Computed values

ωB97M-V//ωB97X-D3(BJ) predicts that the gas-phase silylation Ti(N(CH3)2)4 + SiH4 → Ti(N(CH3)2)3(SiH3) + HN(CH3)2 has an Eckart tunnelling factor κ at 100 °C for the highest TS of 1, an Eckart tunnelling factor κ at 200 °C for the highest TS of 1, an Eckart tunnelling factor κ at 300 °C for the highest TS of 1 and an Eckart tunnelling factor κ at 400 °C for the highest TS of 1.

ωB97M-V//ωB97X-D3(BJ) gives the gas-phase insertion reaction of SiF2 with Zn(CH3)2 giving Zn(SiF2CH3)(CH3) an Eckart tunnelling factor κ at 100 °C for the highest TS of 1, an Eckart tunnelling factor κ at 200 °C for the highest TS of 1, an Eckart tunnelling factor κ at 300 °C for the highest TS of 1 and an Eckart tunnelling factor κ at 400 °C for the highest TS of 1.